DFT results

According to DFT (r2SCAN), an In atom (with a share of the trapped electrons; neighbours O at 2.04, 2.13 and 2.22 Å; nearest metal In at 2.78 Å; 2.87 Å from the defect) at interstitial H (charge -1; as a hydroxyl; nearest metals Zn at 2.3 Å, Zn at 2.6 Å, In at 2.9 Å, In at 3.0 Å and In at 3.3 Å) in low-density amorphous InGaZnO4 (5.24 g/cm³) (remark: not checked against measurements; a learned potential made the glass; metals trap two of the electrons, and in HSE06 such forms are almost never as stable as charge +1; without the cell's charged background, about 0.2 eV higher per unit of positive charge; with the core hole its sign may differ) has an initial-state In 1s core-level binding energy shift relative to the In average in the defect-free film of 0.83 eV and an initial-state ΔBE(In 1s) vs. the same atom without the defect of -0.29 eV.